PbCl$_{2}$F (I4/mmm)
functional: DFT-r2SCAN
remark: doubtful: the cell and its end members may not have kept one structure
energy of mixing from PbF3 and PbCl3 in the Fm-3m structure: -12.54 meV/atom

Rh$_{7}$Ga (Fm$\bar{3}$m), $\mathrm{Si_{Ga}}$, 1 in 4
functional: DFT-PBEsol
density of states within about 0.4 eV of the Fermi level: 1.032 states/eV per atom

InBi (indium monobismuthide) (P4/nmm), (101) surface plane, 13.8 Å film
functional: DFT-HSE06
remark: doubtful
density of states within about 0.2 eV of the Fermi level: 0.273 states/eV per atom

Ni$_{3}$Si (trinickel silicide) (Pm$\bar{3}$m), $\mathrm{Cd_{Si}}$, 1 in 8
functional: DFT-PBEsol
density of states within about 0.4 eV of the Fermi level: 0.811 states/eV per atom

MnAg$_{7}$AuCu$_{2}$ (Cm)
functional: DFT-PBEsol
density of states within about 0.4 eV of the Fermi level: 0.313 states/eV per atom
spin polarisation near the Fermi level: -12.56 %
largest spin moment on one atom: 4.036 μB
energy of mixing from MnAu8Cu2 and MnAg8Cu2 in the C2/m structure: -13.31 meV/atom

ThCuPO (P4/nmm), (101) surface plane, 10.5 Å film
functional: DFT-PBEsol
work function: 4.03 eV

ScCl (scandium(I) chloride) (R$\bar{3}$m), atomically thin sheet, 1 layer
functional: rVV10
density of states within about 0.2 eV of the Fermi level: 1.868 states/eV per atom

Rb$_{2}$PoCl$_{6}$ (I4/m), (101) surface plane, 17.9 Å film
functional: DFT (LDA)
electron affinity: 3.63 eV